1. γ-titanium monoaluminide: RPBE mean density of states in a window of roughly ±0.2 eV centred on EF 0.914 states/eV per atom, average vF 3.670 10⁵ m/s, ħω_p (directional average) 4.755 eV, in-plane Drude plasma frequency 4.944 eV, free-carrier plasma energy in the c direction 4.350 eV, bulk resistivity × MFP, directional mean 9.107 10⁻¹⁶ Ω m²
2. beta-BaP2Zn2: DFT-LDA mean density of states in a window of roughly ±0.2 eV centred on EF 0.069 states/eV per atom
3. AuCu3-type YIn3 (space group Pm-3m), on the lattice of YSn3: GGA-PBEsol (remark: doubtful) mean density of states in a window of roughly ±0.2 eV centred on EF 0.462 states/eV per atom
4. A15 Nb3Os: WC mean density of states in a window of roughly ±0.2 eV centred on EF 0.659 states/eV per atom
5. C4Ti2WZr (space group I-4m2, tetragonal): GGA-PBE mean density of states in a window of roughly ±0.2 eV centred on EF 0.317 states/eV per atom
6. Co6NbW (space group P-6m2, hexagonal): GGA-PBEsol mean density of states in a window of roughly ±0.2 eV centred on EF 0.952 states/eV per atom, G_Hill 146.3 GPa, Young's modulus (Voigt–Reuss–Hill average) 375.6 GPa, C11 491.8 GPa, C12 200.1 GPa, C13 167.8 GPa
7. ordered W0.75Mo0.25 (space group P4/mmm, tetragonal): r²SCAN mean density of states in a window of roughly ±0.2 eV centred on EF 0.465 states/eV per atom
8. Mo2Ta (space group I4/mmm, tetragonal): WC mean density of states in a window of roughly ±0.2 eV centred on EF 0.432 states/eV per atom, average vF 7.947 10⁵ m/s
9. rock-salt titanium monoboride (space group Fm-3m, cubic): GGA-PBEsol mean density of states in a window of roughly ±0.2 eV centred on EF 0.595 states/eV per atom, average vF 5.776 10⁵ m/s, G_Hill 83.74 GPa, Young's modulus (Voigt–Reuss–Hill average) 218.2 GPa, C11 442.6 GPa, C12 55.18 GPa; vs measured: TiB (Pnma): Young's modulus 371 GPa
10. CrB-type calcium monosilicide (space group Cmcm, orthorhombic), 8 GPa: WC mean density of states in a window of roughly ±0.2 eV centred on EF 0.452 states/eV per atom, ħω_p (directional average) 3.169 eV, bulk resistivity × MFP, directional mean 21.82 10⁻¹⁶ Ω m²
11. MoN2V (space group Pmm2, orthorhombic): GGA-PBEsol mean density of states in a window of roughly ±0.2 eV centred on EF 0.466 states/eV per atom, average vF 3.968 10⁵ m/s, G_Hill 242.9 GPa, Young's modulus (Voigt–Reuss–Hill average) 597.5 GPa, ħω_p (directional average) 5.037 eV, bulk resistivity × MFP, directional mean 8.648 10⁻¹⁶ Ω m²
12. gamma-molybdenum monocarbide (space group P-6m2, hexagonal): GGA-PBE mean density of states in a window of roughly ±0.2 eV centred on EF 0.213 states/eV per atom, average vF 5.606 10⁵ m/s, ħω_p (directional average) 4.172 eV, in-plane Drude plasma frequency 4.341 eV, free-carrier plasma energy in the c direction 3.810 eV, bulk resistivity × MFP, directional mean 16.54 10⁻¹⁶ Ω m²
13. rock-salt TiN (space group Fm-3m), at 5 GPa: GGA-PBE mean density of states in a window of roughly ±0.2 eV centred on EF 0.418 states/eV per atom, average vF 7.101 10⁵ m/s
14. bcc elemental sodium, +2.25% shear deformation between [110] and [001]: DFT-LDA mean density of states in a window of roughly ±0.2 eV centred on EF 0.456 states/eV per atom, average vF 10.77 10⁵ m/s, ħω_p (directional average) 6.054 eV, bulk resistivity × MFP, directional mean 13.93 10⁻¹⁶ Ω m²; vs measured: unstrained Na (bcc, Im-3m): plasma energy 5.71 eV (optical)
15. white tin (elemental tin), -2.4% (001) biaxial strain: PBEsol+SOC mean density of states in a window of roughly ±0.2 eV centred on EF 0.439 states/eV per atom, average vF 12.86 10⁵ m/s
16. In3La (space group Pm-3m, cubic): PBE+D3(BJ) mean density of states in a window of roughly ±0.2 eV centred on EF 0.528 states/eV per atom
17. MgPd (space group Pm-3m, cubic), using the MgAu cell parameters: GGA-PBEsol mean density of states in a window of roughly ±0.2 eV centred on EF 0.477 states/eV per atom, average vF 7.883 10⁵ m/s, ħω_p (directional average) 7.503 eV, bulk resistivity × MFP, directional mean 8.310 10⁻¹⁶ Ω m²
18. CHfNNb (space group P4/mmm, tetragonal): GGA-PBE mean density of states in a window of roughly ±0.2 eV centred on EF 0.353 states/eV per atom, average vF 7.936 10⁵ m/s
19. CsCdH3 (space group Pm-3m): GGA-PBEsol mean density of states in a window of roughly ±0.2 eV centred on EF 0.081 states/eV per atom, G_Hill 27.00 GPa, Young's modulus (Voigt–Reuss–Hill average) 66.19 GPa, C11 62.67 GPa, C12 29.00 GPa, C44 37.06 GPa
20. alpha-elemental gallium: r²SCAN mean density of states in a window of roughly ±0.2 eV centred on EF 0.154 states/eV per atom, average vF 8.248 10⁵ m/s, ħω_p (directional average) 5.480 eV, bulk resistivity × MFP, directional mean 21.06 10⁻¹⁶ Ω m²
21. N2NbZr (space group P4/nmm, tetragonal): GGA-PBEsol mean density of states in a window of roughly ±0.2 eV centred on EF 0.375 states/eV per atom, G_Hill 148.3 GPa, Young's modulus (Voigt–Reuss–Hill average) 380.9 GPa, C11 524.0 GPa, C12 260.4 GPa, C13 108.7 GPa
22. Mg2Zn (space group Fm-3m): GGA-PBEsol mean density of states in a window of roughly ±0.2 eV centred on EF 0.478 states/eV per atom, average vF 9.237 10⁵ m/s, ħω_p (directional average) 7.388 eV, bulk resistivity × MFP, directional mean 9.215 10⁻¹⁶ Ω m²
23. YPd2In (space group Fm-3m): DFT-LDA mean density of states in a window of roughly ±0.2 eV centred on EF 0.487 states/eV per atom, average vF 6.685 10⁵ m/s
24. β-brass (CuZn) (space group Pm-3m): GGA-PBEsol mean density of states in a window of roughly ±0.2 eV centred on EF 0.244 states/eV per atom, average vF 13.49 10⁵ m/s, G_Hill 38.08 GPa, Young's modulus (Voigt–Reuss–Hill average) 104.8 GPa, C11 148.1 GPa, C12 136.2 GPa; vs measured: shear modulus 36.9 GPa (298 K, Hill average of single-crystal elastic constants, ultrasonic), C11 127.9 GPa (beta-brass, single crystal, 298 K, ultrasonic pulsing), C12 109.7 GPa (298 K, adiabatic); CuZn (bcc): Young's modulus 98.067 GPa (polycrystal)
25. beta-CoGa: LAK mean density of states in a window of roughly ±0.2 eV centred on EF 0.494 states/eV per atom, average vF 2.585 10⁵ m/s
26. Al2CaGa2 (space group P-3m1, trigonal), using the CaAl2Si2 cell parameters: optB88-vdW mean density of states in a window of roughly ±0.2 eV centred on EF 0.565 states/eV per atom
27. D022 tantalum trialuminide (space group I4/mmm, tetragonal): GGA-PBEsol mean density of states in a window of roughly ±0.2 eV centred on EF 0.157 states/eV per atom, average vF 3.502 10⁵ m/s, ħω_p (directional average) 1.976 eV, in-plane Drude plasma frequency 1.937 eV, free-carrier plasma energy in the c direction 2.051 eV, bulk resistivity × MFP, directional mean 49.64 10⁻¹⁶ Ω m²
28. NbTa2 (space group P-3m1, trigonal), using the NbMo2 cell parameters: DFT-LDA mean density of states in a window of roughly ±0.2 eV centred on EF 1.199 states/eV per atom, average vF 4.324 10⁵ m/s
29. WNb (space group Pm-3m), on the lattice of WMo: PW91 mean density of states in a window of roughly ±0.2 eV centred on EF 0.533 states/eV per atom, average vF 8.960 10⁵ m/s
30. yttrium hexaboride (YB6) (space group Pm-3m, cubic), +4.5% (001) biaxial strain: GGA-PBE mean density of states in a window of roughly ±0.2 eV centred on EF 0.135 states/eV per atom
31. face-centered cubic gold, +1% (001) biaxial strain: PW91 mean density of states in a window of roughly ±0.2 eV centred on EF 0.292 states/eV per atom, average vF 13.33 10⁵ m/s, ħω_p (directional average) 8.695 eV, in-plane Drude plasma frequency 8.700 eV, free-carrier plasma energy in the c direction 8.687 eV, bulk resistivity × MFP, directional mean 8.752 10⁻¹⁶ Ω m²; vs measured: unstrained Au (Fm-3m): plasma energy 9.06 eV (Drude fit to measured dielectric function), plasma energy 9.01 eV (unscreened Drude value), plasma energy 8.83 eV (optical constants)
32. TaW2 (space group P-3m1, trigonal): GGA-PBE mean density of states in a window of roughly ±0.2 eV centred on EF 0.450 states/eV per atom, average vF 7.205 10⁵ m/s